Simulation summary

[HISS] CoPdNi2 [R3m] (remark: doubtful: the cell isn't fully relaxed): computed VBM–CBM gap = 0.00 eV
[GGA-PBEsol] HgBe3S3Se [R3m, no. 160], +2% uniaxial deformation along [11-20]: computed VBM–CBM gap = 1.31 eV
[HSE] BaIn2 [Imma], +0.75% biaxial strain in the (001) plane: computed VBM–CBM gap = 0.00 eV
[HSE] FrAu2CuSe2 [C2/m, no. 12], +2% axial strain along [010] at fixed cross-section: computed VBM–CBM gap = 2.21 eV
[HSE] Cd6TeSe5 [Cm]: computed VBM–CBM gap = 1.19 eV
[HSE06+D3(BJ)] TiCl3 [R-3, no. 148], P = 3 GPa (remark: doubtful): computed VBM–CBM gap = 2.22 eV
[SCAN0] In3GaAl2N6 [P3m1, no. 156]: computed VBM–CBM gap = 2.45 eV
[HSE] ScPdZnSn [F-43m, no. 216]: computed VBM–CBM gap = 0.00 eV
[DD-RSH-CAM] NaBrF2 [P6_3/mmc, no. 194], P = 12 GPa: computed VBM–CBM gap = 4.77 eV
[HSE] SiGe [P-6m2, no. 187]: computed VBM–CBM gap = 0.75 eV; vs experiment: Si0.5Ge0.5 (alloy, amorphous): optical gap 1.43 eV (film, hydrogenated a-Si,Ge:H, about 50 at.% Ge, magnetron sputtered, Tauc plot)
[HSE12s] PdNi3Si4 [Amm2, no. 38], +2% equibiaxial strain in (100): computed VBM–CBM gap = 0.00 eV
[N12-SX] MgCdZnS3 [P6_3mc, no. 186]: computed VBM–CBM gap = 3.04 eV
[HSE] CdZnPb2As4 [I-4]: computed VBM–CBM gap = 0.00 eV
[GW (G0W0@PBEsol)] Ta2NbIr [Fm-3m, no. 225]: computed VBM–CBM gap = 0.00 eV
[HSE12+SOC] MgYCuP2 [Cm, no. 8]: computed VBM–CBM gap = 1.10 eV
[HSE] MgSn2 [C2/m, no. 12], in the unit cell of InSn2: computed VBM–CBM gap = 0.00 eV